Simulation summary

Compound; Symmetry; Functional; Volume [Å³/atom]
Mg3Pd6Pt; #11; DFT (r2SCAN); 15.4